DFT results

[r2SCAN-D4//ωB97X-D3(BJ)] vapor-phase ligand metathesis of BCl₃ with AlI₃ giving BCl₂I and AlClI₂ (remark: not checked against measurements): ΔH_rxn at 298 K = 16.7 kJ/mol
[r²SCAN] C at the Σ7 (321)[-111] symmetric tilt grain boundary in fcc Cu, 1.05 solute atoms per nm² (remark: this method missed its lab check): most negative segregation energy among the sites, from the most stable site in bulk Cu (negative = attractive) = -0.70 eV
[r²SCAN] amorphous InGaZnO₄ (a-InGaZnO₄), Zn atom (bonded to 5 O; to 4 O without the defect; 3.03 Å from the defect) at interstitial H (charge -1; as H on metal; nearest metals Ga at 1.8 Å, In at 1.9 Å, Ga at 2.7 Å, Zn at 3.0 Å and In at 3.1 Å) (remark: such values missed their lab check; a learned potential made the glass; usually not the lowest form at this charge): ⁶⁷Zn quadrupolar coupling constant C_Q = -29.9 MHz, EFG asymmetry parameter η = 0.27
[HSE06] monoclinic zirconium(IV) oxide (P2₁/c, #14), Mo_{Zr}, μ_tot(q = +2) = 0 μB, μ_tot(q = +1) = 1 μB (remark: the host also self-traps holes; such energies were too low in their lab check): photon energy of vertical emission on hole capture at charge +1, if radiative = 1.20 eV, vertical photoionisation energy for hole release from charge state +2 = 3.09 eV
[B3LYP-D4/C-PCM] cleavage of the Si–Si bond in the Si cluster model Si(OH)₂F-SiH₃ by aqueous HF₂⁻, explicit solvation by 3 further H2O, 1 mol dm⁻³ etchant, by an associative mechanism (remark: this method missed its lab check): free energy rise between the two structures that determine the ωB97M-V barrier (25 °C) = 87.5 kJ/mol
[harmonic transition-state theory on RPBE//rev-vdW-DF2] the reaction CH3C(O)CHC(CH2)O* → CH2C(O)CHC(CH2)O* + H* on Pt(111): log10(k_1/s⁻¹), forward step, T = 200 °C = 0.9, log10(k_1/s⁻¹), forward step, T = 300 °C = 2.9, log10(k_1/s⁻¹), forward step, T = 400 °C = 4.3, base-10 logarithm of the per-site reverse rate constant in s⁻¹ at 300 °C and unit coverages = 5.7
[scalar-relativistic r2SCAN] isolated system of one neutral gallium atom and one neutral barium atom, lowest unrestricted SCF solution located: 2M_S at R = 1.3 Å = 1, 2M_S at R = 1.4 Å = 1, 2M_S at R = 1.5 Å = 1, 2M_S at R = 1.6 Å = 1, 2M_S at R = 1.8 Å = 1, 2M_S at R = 2 Å = 1
[vdW-DF2] AsH₃ adsorbate on a distorted, bare cubic TaN(100) slab, associative (non-dissociative) adsorption at 0.65 nm⁻² (remark: the thin slab distorts; the surface is metastable, as it has a lower form; at best metastable, as a reacted form is lower in r2SCAN+rVV10): d_min(As_ads-Ta_surf) = 2.87 Å
[r2SCAN+rVV10] wurtzite-structure AlN with 16.7% of its cation sites occupied by Nd, cell relaxed to zero stress, single Al₄₀Nd₈N₄₈ SQS, all units switched together via the layered hexagonal phase (remark: not checked against measurements): switching barrier E_b = 302.1 meV per formula unit, relative energy of the reversed state (initial state = 0, dopants not redistributed) = 10.5 meV per formula unit, P_s = ΔP/2 along the c axis = 122.0 μC/cm²
[r2SCAN-D4//PBE0-D3(BJ)] gas-phase reaction SiCl3(O2CH) → SiHCl3 + CO2 (remark: not checked against measurements): enthalpy of reaction at 298 K = 55.0 kJ/mol
[r²SCAN] N on O's site in amorphous In-Ga-Zn oxide (In:Ga:Zn = 4:2:3), charge +1, as N bonded to an O, with O bonded to Zn at 1.97 Å, Zn at 2.09 Å, and N bonded to Ga at 1.88 Å, Zn at 1.95 Å, In at 2.19 Å (remark: a learned potential made the glass): O–N bond length = 1.541 Å, highest harmonic frequency from a partial Hessian of the defect atoms only = 741 cm-1, Bader effective charge of that O = -0.90 e, Bader effective charge of that N = -0.90 e
[DD-PBE0] F on O's site in amorphous Ga-Zn oxide (Ga:Zn = 1:1), at an O site originally bonded to Ga at 1.84 Å, Ga at 1.89 Å, Zn at 1.91 Å (remark: a learned potential made the glass; not checked against measurements; one site in one model; includes a lasting rearrangement of the glass): reaction energy for filling the oxygen vacancy with ½F₂ (charge state 0 → +1, Fermi level at the CBM, negative if favorable) = -3.32 eV, reaction energy for filling the oxygen vacancy with ½F₂ (charge state +2 → +1, Fermi level at the CBM, negative if favorable) = -5.75 eV
[ωB97X-D3(BJ)] vapor-phase ligand metathesis of GaF₃ with SiH₂Cl₂ giving GaClF₂ and SiH₂ClF: d(Ga–Cl) of the new bond in the first product = 2.09 Å, MBO(Ga–Cl) for the new bond in the first product = 1.22, Hirshfeld atomic charge of gallium in product 1 = 0.72 e, d(Si–F) of the new bond in the second product = 1.59 Å, MBO(Si–F) for the new bond in the second product = 1.11, Hirshfeld charge at the Si center of the second product = 0.44 e
[HSE06 on r2SCAN geometries] amorphous In-Ga-Zn oxide (In:Ga:Zn = 2:1:1), In atom (bonded to 6 O at 2.09 to 2.45 Å), defect-free, quenched sample 4 (remark: such values missed their lab check, which had only other elements; a learned potential made the glass): C_Q(¹¹⁵In) = -175 MHz
[RPBE-D3//r2SCAN+rVV10] MeNH2 adsorbed on Si(100)-(2×1), with one Cl on each dimer atom, associative (non-dissociative) adsorption at 0.85 nm⁻² (remark: not checked against measurements): E_slab+ads − E_slab − E_ads,free = -0.15 eV
[RPBE//rev-vdW-DF2] CH₃CH(CH₃)CH(CH₃)CH₃ adspecies on the Al termination of RuAl(100) (remark: the same calculation in rev-vdW-DF2 missed its lab check): chemisorption or physisorption energy (negative if bound) = 0.19 eV, E_f (vs. CH₄(g), H₂(g)) = 4.26 eV
[r2SCAN + transition-state theory] interstitial H in amorphous In-Ga-Zn oxide (In:Ga:Zn = 2:1:2), 161-atom sample no. 4 (remark: a learned potential made the glass; the activation energy is too high, to judge by measurements; corrected for the glass's own relaxation): log₁₀(D / cm² s⁻¹) in charge state +1 at 100 °C = -17.7, log₁₀(D / cm² s⁻¹) in charge state +1 at 200 °C = -14.4, log₁₀(D / cm² s⁻¹) in charge state +1 at 300 °C = -12.2, log₁₀(D / cm² s⁻¹) in charge state +1 at 400 °C = -10.7
[rev-vdW-DF2] the reaction CH3CH* → CH3* + CH* on Si-terminated HfSi(210) (axes b < c < a): length of the breaking C-C bond at the TS = 2.32 Å, TS imaginary mode frequency with a frozen slab (absolute value) = 399 cm-1, transition-state net Bader charge of the adsorbate = -1.56 e, ZPE difference between transition state and initial state = -0.13 eV
[rev-vdW-DF2//r2SCAN+rVV10] TiN (100), bare, reaction [C4H9S]* + SiH2I2 → I* + [C4H9S]SiH2I* at a full inhibitor layer of butanethiol (bound by BuSH → C4H9S* + ½ H2; 5.6 per nm²), less one molecule per cell,, lateral cell area: 1.78 nm² (remark: not checked against measurements; other bonds change too; the reference layer relaxed to a lower form): transition-state energy relative to the separated reactants = 0.99 eV, reaction barrier from the adsorbed state = 1.36 eV, reaction energy to the adsorbed products, relative to the separated reactants = 0.37 eV
[rev-vdW-DF2] C2H2 adsorbed on Si-terminated NiSi2(111): d_min(C–Si), adsorbate C to surface Si = 1.88 Å, d_min(C–Ni), adsorbate C to surface Ni = 2.15 Å, intra-adsorbate C–H bond length = 1.10 Å, intra-adsorbate C–C bond length = 1.41 Å
[harmonic transition-state theory on RPBE//rev-vdW-DF2] elementary step CH₃N(CH₃)CH₂CH₂NCH₃* + * → CH₃N(CH₃)CH₂CH₂NCH₂* + H* on CoSi₂(111) with Si termination: log10(k_1/s⁻¹), forward step, T = 200 °C = 1.5, log10(k_1/s⁻¹), forward step, T = 300 °C = 3.6, log10(k_1/s⁻¹), forward step, T = 400 °C = 5.1, base-10 logarithm of the per-site reverse rate constant in s⁻¹ at 300 °C and unit coverages = 6.7
[r2SCAN+rVV10] Cu_6 cluster on α-cristobalite SiO₂(101) with 4.9 single silanols per nm², lowest-lying isomer found, unreacted with the support (remark: this method missed its lab check; may include a change of the surface itself): E_detach (one atom to an isolated adatom) = 2.75 eV
[optB88-vdW//rev-vdW-DF2] C₂H₆ on Ni-terminated δ-Ni₂Si(100), axes b < a < c (remark: the same calculation in rev-vdW-DF2 missed its lab check): chemisorption or physisorption energy (negative if bound) = -0.40 eV, E_f (vs. CH₄(g), H₂(g)) = 0.31 eV
[detailed balance with unit sticking on optB88-vdW//rev-vdW-DF2] H2O adsorbed on Al/Rh-terminated RhAl(110) (remark: the same calculation in rev-vdW-DF2 missed its lab check on binding energies): log10(k_d/s⁻¹) for desorption at 200 °C = 9.9, log10(k_d/s⁻¹) for desorption at 300 °C = 10.7, log10(k_d/s⁻¹) for desorption at 400 °C = 11.3